Simulation summary

Within r2SCAN, CuIn2SbSe2 (I-4m2) (on the lattice of CuIn2AsSe2) is found to have a single-crystal elastic constant C44 of 26.37 GPa, a polycrystalline Poisson's ratio ν (Hill average) of 0.378, a longitudinal wave velocity of the polycrystalline aggregate of 4.097 km/s, a transverse sound velocity vt of the polycrystalline aggregate of 1.817 km/s and a Debye temperature (elastic) of 206.3 K. Within PET-OMAD-S (machine-learned potential), Ba5Ga5Ge (P-6m2) is found to have a single-crystal elastic constant C44 of 14.38 GPa, a polycrystalline Poisson's ratio ν (Hill average) of 0.255, a longitudinal wave velocity of the polycrystalline aggregate of 3.079 km/s, a transverse sound velocity vt of the polycrystalline aggregate of 1.765 km/s and a Debye temperature (elastic) of 190.5 K.